DFT results

Ca₂NbO₆Rh (P2₁/c), (10-1) surface, top layer 2 O, then O, from the bulk band edges by r2SCAN meta-GGA -> ionization energy 4.97 eV
Mg₂O₃Sr (Immm), (001) surface, top layer Mg, then O, from the bulk band edges by HSE06 hybrid DFT -> ionization energy 5.29 eV
SiS2-type beryllium bromide, (120) surface, top layer Br, then Be₂Br₂, from the bulk band edges by r2SCAN+rVV10 -> ionization energy 7.30 eV
Na3VOS3 (Cmc21), (100) surface, ending in Na over S, from the bulk band edges by r2SCAN meta-GGA -> ionization energy 5.61 eV
SrTeO₃ (strontium tellurite) (P2₁/c), (001) surface, top layer O, then Sr, from the bulk band edges by r2SCAN meta-GGA -> ionization energy 5.34 eV
CaO₈P₂Si (C2/m), (11-2) surface, top layer O, then O, from the bulk band edges by r2SCAN meta-GGA -> ionization energy 8.14 eV
SnGeO3 (P21/c), (100) surface, ending in O over Ge, from the bulk band edges by HSE06 hybrid DFT -> ionization energy 6.40 eV
SrCrF4 (I4/mcm), (101) surface, ending in F over Cr, from the bulk band edges by r2SCAN+U -> ionization energy 5.33 eV